First-principles data

Formula & Symmetry & Case & Functional & Remark & Result \\
\hline
Sb-substituted 2H-WS2 (P63/mmc, 2.08% of S replaced, N_Sb = 7.7×10²⁰ cm⁻³) & - & layered bulk, neutral dopants in a periodic supercell, undoped r2SCAN+rVV10 lattice parameters, without SOC & LAK on r2SCAN+rVV10 geometries & the same calculation in HSE06 missed its lab check & optical mass m_opt of the pristine host in the rigid-band approximation (RBA) at equivalent hole doping 0.776 mₑ; bare plasma energy for the same number of holes in the rigid bands of the undoped host 1.17 eV \\
a-InGaZnO (In:Ga:Zn = 1:3:2) & - & Ga atom (neighbours O at 1.84, 1.85 and 1.85 Å; H at 1.56 Å; nearest metal Ga at 2.96 Å; 1.56 Å from the defect) at interstitial H (charge -1; as H on metal; nearest metals Ga at 1.6 Å, Zn at 1.8 Å, Ga at 3.1 Å, In at 3.2 Å and Ga at 3.3 Å) & HSE06 ΔSCF on r2SCAN geometries & not checked against measurements; a learned potential made the glass; usually not the lowest form at this charge; without the cell's charged background, about 0.2 eV higher per unit of positive charge & ΔE_B(Ga 2p) with respect to the pristine-film Ga average -0.07 eV \\
a-InGaZnO (In:Ga:Zn = 2:3:1) & - & O atom (bonded to 1 In and 2 Ga; to 2 In and 2 Ga without the defect; 2.56 Å from the defect) at interstitial H (charge -1; as a hydroxyl; nearest metals Zn at 2.4 Å, In at 2.5 Å, In at 2.5 Å, Ga at 2.7 Å and Ga at 2.7 Å) & LAK on r2SCAN geometries & such values missed their lab check; a learned potential made the glass; metals trap two of the electrons, and in HSE06 such forms are almost never as stable as charge +1 & ¹⁷O quadrupolar coupling constant C_Q 3.27 MHz \\
Mg in place of Ga at the 180° domain wall on (11-20) in wurtzite GaN & - & the armchair inversion boundary, charge -1, one defect per 114 Å² of wall & LDA on r2SCAN+rVV10 geometries & not checked against measurements; uncorrected for its images' field, which can attract the wall & E_bind (defect–wall, positive when attractive) 0.042 eV; absolute domain-to-domain energy difference of the defect 0.000 eV \\
pre-reactive complex for the protonolysis reaction W(CH3O)2Cl3 + CH3OH → W(CH3O)3Cl2 + HCl in the gas phase & - & doublet state & PW6B95-D3(BJ)//ωB97X-D3(BJ) & not checked against measurements; strong spin-orbit coupling is left out & ΔH_298 with respect to the isolated reactants -87.3 kJ/mol \\
heavily doped InGaZnO4 (R3m) in which 3.1×10²¹ tungsten atoms per cm³ replace 25% of the zinc atoms & - & crystal with Ga and Zn in separate layers, periodic array of neutral dopants, at the undoped r2SCAN lattice, second-lowest competing form, site symmetry 3m & r²SCAN & not checked against measurements & energy relative to the preferred form with site symmetry m 0.22 eV; interatomic distance from W averaged over its first nearest neighbors (1NN) 2.027 Å; shortest W nearest-neighbor distance 1.971 Å; maximum nearest-neighbour distance of W 2.191 Å; W displacement from the substitutional site 0.12 Å; total magnetization per dopant atom 2.43 μB \\
AlN(10-10) terminated by one NH2 per surface Al atom and one H per surface N atom & - & recoil ejection of NH2 from the surface, NH2 with 1 N-Al bond to the surface given 5.448 eV of translational energy straight out along the normal, its N starting 0.77 Å under the highest atom, single run in a 0.93 nm² cell at 0 K & r2SCAN molecular dynamics & - & peak restoring force F_max on NH2 3.30 eV/Å; vertical displacement of NH2 at maximum force 0.53 Å; polar angle of the NH2 flight direction upon escape from the surface 18 degrees; surface-parallel component of the NH2 translational energy at escape 0.05 eV; kinetic energy of the NH2 group about its centre of mass as it comes free 0.05 eV; slab kinetic energy as NH2 clears the surface 0.31 eV \\
wurtzite BeO & No. 186 & B_O defect, charge state -3, free-carrier scattering neglected, defect concentration 1 × 10²⁰ cm⁻³ & HSE06 (partly with r2SCAN force constants) + T-matrix and Boltzmann transport & the same calculation in r2SCAN missed its lab check on dopants that give free carriers; the defect's scattering is probably a little low & in-plane (⊥ c) lattice thermal conductivity at room temperature 147 W/mK; κ_L ∥ c at room temperature 144 W/mK \\
3C-SiC & F-43m & In on C's site, charge +1, 2 unpaired electrons, no free-carrier scattering, 1e20 defects/cm³, 300 K, relaxation-time approximation & r2SCAN + T-matrix and Boltzmann transport & this method missed its lab check on dopants that give free carriers; the defect's scattering is probably a little low; leaves out scattering by the defect's spin or reorientation; may not be converged in the phonon mesh; rough, as its electronic state depends on the k-points & frequency at which the cumulative κ_L reaches 50% of its total 1.9 THz; phonon mean-free-path threshold below which 50% of heat conduction occurs 1500 nm \\
Ta at the Σ9 (111)/(-1-15)[1-10] asymmetric tilt grain boundary in fcc Cu & - & number of solute atoms per unit GB area = 1.0 nm⁻² & PBEsol & the same calculation in r2SCAN missed its lab check; a lower structure may exist & min. E_seg, E(most stable segregation site) − E(most stable site in bulk Cu) -0.49 eV \\
wurtzite-type AlN with yttrium on 25% of the cation sites, filling adjoining basal planes sequentially & - & stress-free Al36Y12N48 supercell, coherent polarization reversal via the layered hexagonal structure & r²SCAN & not checked against measurements & polarization reversal barrier 322.9 meV per formula unit; total energy change on polarization reversal with the dopant configuration frozen 0.1 meV per formula unit \\
reaction Sc(Me-amd)Cp2* → Sc(Me-amd)(Cp)* + (Cp)* on Al/Sc-terminated Al3Sc(111) & - & Me-amd: N,N'-dimethylacetamidinate & harmonic transition-state theory on r2SCAN+rVV10//rev-vdW-DF2 & the same calculation in rev-vdW-DF2 missed its lab check on barriers; no saddle, as the path falls straight to the products & decadic logarithm of the forward rate coefficient in s⁻¹ at 200 °C 9.4; decadic logarithm of the forward rate coefficient in s⁻¹ at 300 °C 9.6; decadic logarithm of the forward rate coefficient in s⁻¹ at 400 °C 9.7; common logarithm of the rate constant of the back reaction in s⁻¹ per site, at 300 °C and unit coverages -0.3; reactive sticking coefficient at 300 °C (log10) 0.0 \\
CH3C adsorbed on the θ-phase CuAl2 (101) surface, Al/Cu-terminated & - & slab cell with a surface area of 1.41 nm² & RPBE//rev-vdW-DF2 & not checked against measurements & integral formation energy per adsorbate at 0.7 nm⁻², CH4(g)/H2(g) references 3.17 eV \\
reaction Hf(HN(CH3)2)CpN* → HfCpN* + HN(CH3)2* on Hf/N-terminated HfN(100) & - & - & rev-vdW-DF2 & - & Hf–N distance in the transition state, breaking bond 2.60 Å; rigid-slab imaginary frequency at the first-order saddle point, given as a positive number 128 cm^-1; q_Bader(ads) at the TS -0.52 e; ZPE difference between transition state and initial state -0.04 eV \\
amorphous oxide of Ga and Zn in the atomic ratio 1:1 & - & O atom (bonded to 1 Ga and 2 Zn; 3.23 Å from the defect) at interstitial H (charge +1; as a hydroxyl; nearest metals Ga at 2.4 Å, Ga at 2.5 Å, Ga at 2.6 Å, Zn at 2.9 Å and Zn at 3.1 Å) & r²SCAN & not checked against measurements; a learned potential made the glass; includes a lasting rearrangement of the glass; without the cell's charged background, about 0.2 eV higher per unit of positive charge; with the core hole its sign may differ & initial-state ΔBE(O 1s) vs. the O mean in the defect-free film -0.40 eV; O 1s binding energy shift without final-state effects, relative to the same atom in the absence of the defect -0.06 eV \\
zinc-blende GaAs & - & C_As-S_As associate, charge 0, Cs symmetry, local vibrational mode: the 3rd highest of 3, mainly a stretch of Ga-C & r²SCAN & - & ν_harm 539 cm^-1; harmonic mode frequency ω (64-site supercell, Brillouin zone sampled at one point) 542 cm^-1; harmonic LVM frequency (defect carbon as ¹³C instead of ¹²C) 519 cm^-1 \\
amorphous oxide of Ga and Zn in the atomic ratio 1:2 & - & Ga atom (bonded to 4 O at 1.84 to 1.92 Å), pristine, quenched model 3 & HSE06 on r2SCAN geometries & such values missed their lab check; a learned potential made the glass & C_Q(⁷¹Ga) 13.5 MHz \\
theta-Al2O3 & - & F_O-F_O associate, charge -1, spin 1/2, on the O site with 3 Al at a mean 1.83 Å and the O site with 3 Al at a mean 1.79 Å, about C1 symmetry, nucleus: F with 2 Al at 1.81 to 1.82 Å, part of the defect, 3.0 Å from the atom with the most spin & HSE06 & in a test radical the isotropic part was over 25% off the all-electron value & ¹⁹F isotropic hyperfine interaction A_iso 33.1 MHz; anisotropic ¹⁹F hyperfine constant b (A∥ = a + 2b) 6.02 MHz \\
a-InGaZnO (In:Ga:Zn = 2:1:3) & - & In atom (bonded to 6 O at 2.11 to 2.24 Å), pristine, quenched model 4 & r²SCAN & such values missed their lab check, which had only other elements; a learned potential made the glass & ¹¹⁵In quadrupolar coupling constant C_Q -147 MHz; quadrupolar asymmetry parameter η_Q 0.59 \\
conversion of adsorbed CH3OH to adsorbed CH2OH plus adsorbed hydrogen on Ir(211) covered beforehand by 1.6 hfac per nm² & - & 1.82 nm² cell, hfac: hexafluoroacetylacetonate & rev-vdW-DF2 & this method missed its lab check on clean surfaces' barriers; the clean surface's cell may differ in width & TS energy shift, covered minus clean surface, gas-referenced -0.51 eV \\
single Ni adatom at an A step (with a square microfacet) of Pt(111) & - & - & transition-state theory on PBEsol & the same calculation in r2SCAN+rVV10 missed its lab check on barriers; the prefactor is assumed, and may be tenfold off & Γ_ex per path for step descent at 25 °C 80000 s⁻¹; Γ_ex per path for step descent at 100 °C 2.7e+06 s⁻¹; Γ_ex per path for step descent at 250 °C 1.4e+08 s⁻¹; Γ_ex per path for step descent at 400 °C 1.3e+09 s⁻¹ \\
reaction Rh(acac)(cod)(g) + BH3(g) → Rh(s) + BH2OC(CH3)(CHC(CH3)(O))(g) + 19/20 CHCCHCHCCH(g) + 23/10 CH4(g) & - & acac: acetylacetonate, cod: 1,5-cyclooctadiene & ωB97M-V with measured sublimation enthalpies & this method missed its lab check & Δ_rH(298 K) 0.26 eV \\
hydrogen interstitial in low-density a-InGaZnO4 with a density of 5.53 g cm⁻³ & - & simulation cell of 168 atoms, sample ID 3, Fermi level at the conduction band bottom, energies vs. ½H2 & HSE06 & a learned potential made the glass; the activation energy is too high, to judge by measurements & formation energy of the most stable site plus percolation barrier for migration, charge +1 0.30 eV \\
the gas-phase protolysis Ti(N(CH3)2)2Cl2 + N2H4 → Ti(N(CH3)2)(NH2NH)Cl2 + HN(CH3)2 & - & - & ωB97X-D3(BJ) & - & Δ_rS(298 K, 1 bar) -5.4 J/(mol K); ΔZPVE from reactants to products 0.8 kJ/mol \\
a-InGaZnO (In:Ga:Zn = 10:1:1) & - & metal with a share of the trapped electrons at an O vacancy holding one H (charge -1; with two electrons trapped on metals) & HSE06 ΔSCF on r2SCAN geometries & not checked against measurements; a learned potential made the glass; most sites may ionize in a larger cell; some sites aren't minima in HSE06; some sites include a lasting rearrangement of the glass; most sites are probably less stable than at charge +1 & intersite spread in the chemical shift of the Ga 2p photoelectron binding energy (1σ, restricted to the 7 sites where that atom is Ga) 0.24 eV; intersite spread in the chemical shift of the In 3d photoelectron binding energy (1σ, restricted to the 33 sites where that atom is In) 0.28 eV \\
Si(111), with one H on each top Si atom & - & one impact of a neutral 25 eV Ar atom, incident along the normal, aimed at a point 0.1 Å from the highest Si atom, on a line that passes 0.10 Å from H 1.5 Å above the top and 0.10 Å from Si at the top, slab at 0 K, depths below the host's highest atom, negative above it & r2SCAN molecular dynamics & one trajectory, not a mean & kinetic energy of the target slab 1.2 fs into the simulation 0.00 eV; kinetic energy of the target slab 7.1 fs into the simulation 0.00 eV; kinetic energy of the target slab 13 fs into the simulation 0.04 eV; kinetic energy of the target slab 19 fs into the simulation 0.45 eV; kinetic energy of the target slab 22.3 fs into the simulation 2.29 eV; kinetic energy of the target slab 26.4 fs into the simulation 9.26 eV \\
Ir in place of one N atom 2.1 Å below the TiN(100) surface & - & Ir relaxes off the site & RPBE on rescaled rev-vdW-DF2 geometries & the same calculation in rev-vdW-DF2 missed its lab check on pure metals & substitution energy E_sub, Ir on N site, μ_Ir = μ(bulk Ir), μ_N = μ(NH3, gas) − 3/2 μ(H2) 5.68 eV; E_seg (vs. equivalent site 4.3 Å deep, negative when this site is preferred) -0.55 eV \\
H-covered GaN(0001) & - & band of the Ga-H stretch of GaH bonded to three N (2 modes per cell) at the reacting site before the step H* + H* → H2(g) (at two neighbouring top atoms (Ga-H and Ga-H); with H on three top atoms in four), 1.0 nm² cell & r2SCAN+rVV10 & - & harmonic vibrational frequency (intensity-weighted average) 1996 cm^-1; anharmonic wavenumber estimated from a Morse potential 1926 cm^-1; harmonic freq. (deuterated, H → D) 1420 cm^-1 \\
HfO2 on Si(001) & - & Si atom (bonded to 1 O at 1.60 Å and 3 Si at 2.33 to 2.53 Å; bonded to the added O; 0.5 Å into the Si from the interface) at a Si dangling bond (backed by three Si) with added O (charge -1; 0.1 Å into the amorphous HfO2 from the interface) in a stack & HSE06 ΔSCF & atoms' shifts narrowly missed their lab check; one small model of the interface; the frozen core made Si's shifts 12% too large in test molecules & ΔBE(Si 2p) vs. the interior mean of defect-free Si 0.35 eV \\
P on N's site beside a vacancy of N in free-standing monolayer h-BN & - & - & r2SCAN+rVV10 & depends on the cell's size; not checked against measurements & formation energy when neutral (from black P and N2 gas) 10.91 eV \\
HF attack on the Si–N bond of Si(SiH3)2(NH2)–NHSiH3 (SiRN cluster model) in water & - & 3 additional explicit water molecules, 1 M etchant, associative mechanism & ωB97M-V/C-PCM//B3LYP-D4 & this method missed its lab check & ΔG of the reactant complex vs. separated reactants (25 °C) 14.7 kJ/mol; G(TS1) − G(separated reactants) for Si–F formation at 25 °C 23.1 kJ/mol; free energy of intermediate 1 (adduct) at 25 °C with respect to the separated reactants -27.3 kJ/mol; G(TS2, 2 H transfers) − G(separated reactants) at 25 °C 41.7 kJ/mol; ΔG(IM2) relative to isolated reactants (adduct, T = 25 °C) 4.8 kJ/mol; ΔG_PC relative to isolated reactants (T = 25 °C) -56.2 kJ/mol \\
fluorinated bixbyite Y2O3(111) at a bridging F coverage of 3.1 nm⁻² & - & C atom (in C5H7O2; bonded to H and 2 C) of reacted acetylacetone (enol) (split into C5H7O2 (on Y) and H (on O)), coverage = 0.52/nm2 & PBEsol ΔSCF on r2SCAN+rVV10 geometries & its lab check passed, but had no case like this; other products may be lower & C 1s binding energy (referenced to the vacuum level of the adsorbate-free surface, calibrated to one measured line) 289.18 eV \\